First-principles data

single Bi atom on freestanding InSe monolayer with one Se vacancy in the top Se layer; r2SCAN+rVV10 (remark: this method missed its lab check); binding energy at the global-minimum site with respect to the free atom, positive if bound: 2.56 eV; ΔE at the most stable site vs. bulk Bi: -0.01 eV; relative energy of the deepest site (zero: adatom on pristine sheet): -2.28 eV
Bi single atom on pristine 1T-phase HfSe2 monolayer, free-standing; rev-vdW-DF2 on r2SCAN+rVV10 geometries (remark: the same calculation in r2SCAN+rVV10 missed its lab check; may not be converged); binding energy at the global-minimum site with respect to the free atom, positive if bound: 0.54 eV; E_TS − E_free atom for penetration through the sheet: 2.01 eV
individual Mo atom on a free-standing 1H-MoSe2 monolayer in which O occupies one Se site of the upper Se plane; r2SCAN+rVV10 (remark: this method missed its lab check); binding energy at the global-minimum site with respect to the free atom, positive if bound: 2.52 eV; E_TS − E_free atom for penetration through the sheet: -0.49 eV; ΔE at the most stable site vs. bulk Mo: 3.47 eV; E_f of the penetration transition state (μ_Mo = bulk Mo): 5.50 eV; relative energy of the deepest site (zero: adatom on pristine sheet): -1.55 eV; ΔE_TS for passing through the sheet (ref. adatom on pristine sheet): 0.47 eV
Ir (Fm-3m), substitutional-interstitial Al-N pair (Al on the Ir site), separated by 3.24 Å, 2 host atoms adjacent to both, 4 Ir around N, 108-site supercell; RPBE on rescaled r2SCAN geometries (remark: not checked against measurements; the interaction reaches far, so further shells and periodic images may matter); E_bind (> 0 attractive, < 0 repulsive): 0.000 eV
one Co atom on free-standing pristine graphene, at 2% biaxial tension; RPBE on r2SCAN+rVV10 geometries (remark: the same calculation in r2SCAN+rVV10 missed its lab check); binding energy at the global-minimum site with respect to the free atom, positive if bound: 0.44 eV; E_TS − E_free atom for penetration through the sheet: 6.31 eV
Sb adatom on a free-standing 1H-MoSe2 monolayer containing a single top-layer Se vacancy; r2SCAN+rVV10 (remark: this method missed its lab check); binding energy at the global-minimum site with respect to the free atom, positive if bound: 3.49 eV; E_TS − E_free atom for penetration through the sheet: 3.21 eV; ΔE at the most stable site vs. bulk Sb: -0.70 eV; E_f of the penetration transition state (μ_Sb = bulk Sb): 6.00 eV; relative energy of the deepest site (zero: adatom on pristine sheet): -3.21 eV; ΔE_TS for passing through the sheet (ref. adatom on pristine sheet): 3.49 eV
Cu (Fm-3m), Al-C pair (Al on Cu's site and interstitial C), 108-site supercell; PBEsol on rescaled r2SCAN geometries (remark: not checked against measurements; may not be converged with the k-mesh); E_b of the most stable configuration found (E_b > 0 for attraction): 0.007 eV
Ru (P63/mmc), pair of substitutional titanium atoms on the Ru sublattice, 96-site supercell, pair separation 5.06 Å, ideal site separation 5.06 Å, 1 common host neighbor; r²SCAN (remark: this method missed its lab check on indium's pairs in Cu and Ag); E_bind (> 0 attractive, < 0 repulsive): -0.012 eV
lone Pt adatom on a suspended 1H-MoS2 sheet, one layer thick, with a 21.8° tilt boundary of pentagons and heptagons with Mo-Mo bonds; rev-vdW-DF2 on r2SCAN+rVV10 geometries (remark: the same calculation in r2SCAN+rVV10 missed its lab check); binding energy at the global-minimum site with respect to the free atom, positive if bound: 5.25 eV; E_TS − E_free atom for penetration through the sheet: -3.61 eV; relative energy of the deepest site (zero: adatom on pristine sheet): -2.16 eV; ΔE_TS for passing through the sheet (ref. adatom on pristine sheet): -0.53 eV
1H-WS2 monolayer, free-standing, with two side-by-side S vacancies in the upper S plane and one Ir atom; rev-vdW-DF2 on r2SCAN+rVV10 geometries (remark: the same calculation in r2SCAN+rVV10 missed its lab check); binding energy at the global-minimum site with respect to the free atom, positive if bound: 5.98 eV; relative energy of the deepest site (zero: adatom on pristine sheet): -2.90 eV
one Cd atom on free-standing pristine monolayer 1H-MoSe2; HSE06+rVV10 on r2SCAN+rVV10 geometries (remark: the same calculation in r2SCAN+rVV10 missed its lab check); binding energy at the global-minimum site with respect to the free atom, positive if bound: 0.26 eV; E_TS − E_free atom for penetration through the sheet: 4.45 eV
one Y atom on free-standing monolayer h-BN with an isolated B vacancy, rim-substituted by 3 O atoms; r2SCAN+rVV10 (remark: this method missed its lab check); binding energy at the global-minimum site with respect to the free atom, positive if bound: 1.31 eV; E_TS − E_free atom for penetration through the sheet: 1.02 eV; ΔE at the most stable site vs. bulk Y: 3.03 eV; E_f of the penetration transition state (μ_Y = bulk Y): 5.35 eV; relative energy of the deepest site (zero: adatom on pristine sheet): -0.69 eV; ΔE_TS for passing through the sheet (ref. adatom on pristine sheet): 1.63 eV
one tungsten atom on an unsupported 1H-MoS2 monolayer with two neighbouring columns of sulfur removed; HSE06+rVV10 on r2SCAN+rVV10 geometries (remark: the same calculation in r2SCAN+rVV10 missed its lab check); binding energy at the global-minimum site with respect to the free atom, positive if bound: 6.85 eV; E_TS − E_free atom for penetration through the sheet: -4.82 eV; relative energy of the deepest site (zero: adatom on pristine sheet): -5.02 eV; ΔE_TS for passing through the sheet (ref. adatom on pristine sheet): -2.98 eV
Al adatom on a free-standing 1H-TaS2 monolayer containing a single top-layer S vacancy; RPBE on rev-vdW-DF2 geometries (remark: the same calculation in r2SCAN+rVV10 missed its lab check); binding energy at the global-minimum site with respect to the free atom, positive if bound: 2.86 eV; E_TS − E_free atom for penetration through the sheet: 0.12 eV; relative energy of the deepest site (zero: adatom on pristine sheet): 0.05 eV; ΔE_TS for passing through the sheet (ref. adatom on pristine sheet): 3.03 eV
one Sc atom on defect-free freestanding single-layer 1H-MoTe2; rev-vdW-DF2 on r2SCAN+rVV10 geometries (remark: the same calculation in r2SCAN+rVV10 missed its lab check); binding energy at the global-minimum site with respect to the free atom, positive if bound: 3.45 eV; E_TS − E_free atom for penetration through the sheet: -1.03 eV
one Cr atom on defect-free freestanding single-layer 1H-MoSe2; HSE06+rVV10 on r2SCAN+rVV10 geometries (remark: the same calculation in r2SCAN+rVV10 missed its lab check); binding energy at the global-minimum site with respect to the free atom, positive if bound: 1.03 eV; E_TS − E_free atom for penetration through the sheet: 1.32 eV
single In atom on free-standing monolayer 1H-MoS2 with a V_MoS3 vacancy complex (one Mo and three neighbouring S, cut from the upper face); RPBE on r2SCAN+rVV10 geometries (remark: the same calculation in r2SCAN+rVV10 missed its lab check); binding energy at the global-minimum site with respect to the free atom, positive if bound: 1.91 eV; E_TS − E_free atom for penetration through the sheet: -1.07 eV; relative energy of the deepest site (zero: adatom on pristine sheet): -1.24 eV; ΔE_TS for passing through the sheet (ref. adatom on pristine sheet): -0.40 eV
one Pd atom on defect-free freestanding single-layer 1H-NbS2; RPBE on rev-vdW-DF2 geometries (remark: the same calculation in r2SCAN+rVV10 missed its lab check); binding energy at the global-minimum site with respect to the free atom, positive if bound: 2.45 eV; E_TS − E_free atom for penetration through the sheet: 0.64 eV
single Ga atom on freestanding 1T-SnS2 monolayer with two S vacancies at nearest sites on opposite faces; RPBE on r2SCAN+rVV10 geometries (remark: the same calculation in r2SCAN+rVV10 missed its lab check); binding energy at the global-minimum site with respect to the free atom, positive if bound: 1.75 eV; relative energy of the deepest site (zero: adatom on pristine sheet): 0.10 eV
Al (Fm-3m), substitutional-interstitial Cu-O pair (Cu on the Al site), 108 atoms in the defect-free supercell; RPBE on rescaled r2SCAN geometries (remark: not checked against measurements; takes r2SCAN's k-mesh correction, which is too large for this functional; may not be converged with the k-mesh); E_b of the most stable configuration found (E_b > 0 for attraction): 0.034 eV
single Ta atom on a pristine 2D GaSe sheet, one monolayer thick and freestanding; HSE06+rVV10 on r2SCAN+rVV10 geometries (remark: the same calculation in r2SCAN+rVV10 missed its lab check; a lower state that displaces an atom of the sheet isn't counted); binding energy at the global-minimum site with respect to the free atom, positive if bound: 4.52 eV
one Sc atom on free-standing monolayer 1H-TaS2 with two S vacancies, one in each face and as close as they can be; RPBE on rev-vdW-DF2 geometries (remark: the same calculation in r2SCAN+rVV10 missed its lab check); binding energy at the global-minimum site with respect to the free atom, positive if bound: 5.30 eV; E_TS − E_free atom for penetration through the sheet: -2.61 eV; relative energy of the deepest site (zero: adatom on pristine sheet): 0.37 eV; ΔE_TS for passing through the sheet (ref. adatom on pristine sheet): 3.06 eV
one Pd atom on free-standing monolayer h-BN with an isolated B vacancy, rim-substituted by 3 O atoms; HSE06+rVV10 on r2SCAN+rVV10 geometries (remark: the same calculation in r2SCAN+rVV10 missed its lab check); binding energy at the global-minimum site with respect to the free atom, positive if bound: 1.01 eV; E_TS − E_free atom for penetration through the sheet: 1.67 eV; relative energy of the deepest site (zero: adatom on pristine sheet): -0.02 eV; ΔE_TS for passing through the sheet (ref. adatom on pristine sheet): 2.66 eV
single Cu atom on unsupported pristine trigonal-prismatic (1H) monolayer WSe2 at 6% equibiaxial tensile strain; rev-vdW-DF2 on r2SCAN+rVV10 geometries (remark: the same calculation in r2SCAN+rVV10 missed its lab check); binding energy at the global-minimum site with respect to the free atom, positive if bound: 1.36 eV; E_TS − E_free atom for penetration through the sheet: -0.62 eV
Zn single atom + V_S(top) in free-standing 1T-ZrS2 monolayer; rev-vdW-DF2 on r2SCAN+rVV10 geometries (remark: the same calculation in r2SCAN+rVV10 missed its lab check); binding energy at the global-minimum site with respect to the free atom, positive if bound: 0.87 eV; E_TS − E_free atom for penetration through the sheet: 0.98 eV; relative energy of the deepest site (zero: adatom on pristine sheet): -0.92 eV; ΔE_TS for passing through the sheet (ref. adatom on pristine sheet): 0.93 eV
single Ni atom on free-standing monolayer 1H-MoS2 with a V_MoS3 vacancy complex (one Mo and three neighbouring S, cut from the upper face); rev-vdW-DF2 on r2SCAN+rVV10 geometries (remark: the same calculation in r2SCAN+rVV10 missed its lab check); binding energy at the global-minimum site with respect to the free atom, positive if bound: 5.41 eV; relative energy of the deepest site (zero: adatom on pristine sheet): -1.99 eV
1H-MoS2 monolayer, free-standing, with two side-by-side S vacancies in the upper S plane and one Ir atom; r2SCAN+rVV10 (remark: this method missed its lab check); binding energy at the global-minimum site with respect to the free atom, positive if bound: 5.65 eV; ΔE at the most stable site vs. bulk Ir: 1.94 eV; relative energy of the deepest site (zero: adatom on pristine sheet): -2.45 eV
one Pt atom on free-standing monolayer 1T-PtSe2 with two Se vacancies, one in each face and as close as they can be; r2SCAN+rVV10 (remark: this method missed its lab check); binding energy at the global-minimum site with respect to the free atom, positive if bound: 6.12 eV; E_TS − E_free atom for penetration through the sheet: -4.26 eV; ΔE at the most stable site vs. bulk Pt: -0.01 eV; E_f of the penetration transition state (μ_Pt = bulk Pt): 1.85 eV; relative energy of the deepest site (zero: adatom on pristine sheet): -2.59 eV; ΔE_TS for passing through the sheet (ref. adatom on pristine sheet): -0.72 eV
isolated Au atom on free-standing monolayer octahedral (1T) PtSe2 with one Pt site vacant; HSE06+rVV10 on r2SCAN+rVV10 geometries (remark: the same calculation in r2SCAN+rVV10 missed its lab check; a much deeper state that heals the lattice may be missing; a lower state that displaces an atom of the sheet isn't counted); binding energy at the global-minimum site with respect to the free atom, positive if bound: 3.06 eV; relative energy of the deepest site (zero: adatom on pristine sheet): -1.71 eV
single Ga atom on freestanding pristine graphene; r2SCAN+rVV10 (remark: this method missed its lab check; may not be converged); binding energy at the global-minimum site with respect to the free atom, positive if bound: 0.98 eV; E_TS − E_free atom for penetration through the sheet: 8.91 eV; ΔE at the most stable site vs. bulk Ga: 2.05 eV; E_f of the penetration transition state (μ_Ga = bulk Ga): 11.94 eV
Mn adatom on a free-standing 1H-NbS2 monolayer containing a single top-layer S vacancy; rev-vdW-DF2 (remark: the same calculation in r2SCAN+rVV10 missed its lab check); binding energy at the global-minimum site with respect to the free atom, positive if bound: 3.54 eV; E_TS − E_free atom for penetration through the sheet: -1.45 eV; ΔE at the most stable site vs. bulk Mn: 0.39 eV; E_f of the penetration transition state (μ_Mn = bulk Mn): 2.49 eV; relative energy of the deepest site (zero: adatom on pristine sheet): 0.47 eV; ΔE_TS for passing through the sheet (ref. adatom on pristine sheet): 2.56 eV
nickel silicide NiSi (Pnma), pair of substitutional Al on the Si site and off-centre substitutional O on the Ni site, MnP structure, supercell of 96 sites, solute–solute distance 1.81 Å, site-to-site distance 2.36 Å, no shared host neighbours, O with 2 Si neighbours; RPBE on rescaled r2SCAN geometries (remark: not checked against measurements; may include binding to the vacancy beside O); E_bind (> 0 attractive, < 0 repulsive): 0.269 eV